{"compound": "uncovered W(100) substrate", "system": "one impact of a neutral 8 eV He atom, incident along the normal, on a line that passes 1.41 Å from W at the top and 1.74 Å from W at the top, slab at 0 K, at the moment of the greatest force on the projectile", "method": "RPBE on r2SCAN geometries", "remark": "not checked against measurements; one trajectory, not a mean", "potential energy referenced to the undisturbed surface and a distant projectile [eV]": 7.24}
{"compound": "uncovered Pt(111) substrate", "system": "one impact of a neutral 4 eV Xe atom, target at 0 K, bombarded at 45° to the normal, line of incidence 1.31 and 1.61 Å from two Pt atoms in the top surface plane, when the incident particle experiences the largest force", "method": "PBEsol on r2SCAN geometries", "remark": "not checked against measurements; one trajectory, not a mean", "potential energy referenced to the undisturbed surface and a distant projectile [eV]": 0.97}
{"compound": "pristine monoclinic HfO₂(-111)", "system": "one impact of a neutral 35 eV Ar atom, incident along the normal, aimed at a point 0.1 Å from the middle of the widest gap between the top atoms, on a line that passes 0.30 Å from O 2.0 Å below the top and 1.78 Å from Hf 1.5 Å below the top, slab at 0 K, at the moment of the greatest force on the projectile", "method": "r²SCAN", "remark": "not checked against measurements; one trajectory, not a mean", "potential energy referenced to the undisturbed surface and a distant projectile [eV]": 17.42}
{"compound": "F-modified Si(100) (13.5 F nm⁻² added to the bare p(2×2) buckled-dimer reconstruction)", "system": "one impact of a neutral 25 eV Ar atom, incident along the normal, on a line that passes 1.99 Å from F 0.9 Å above the top and 1.23 Å from F 0.2 Å below the top, slab at 0 K, at the moment of the greatest force on the projectile", "method": "HSE06 on r2SCAN geometries", "remark": "not checked against measurements; one trajectory, not a mean", "potential energy referenced to the undisturbed surface and a distant projectile [eV]": 5.89}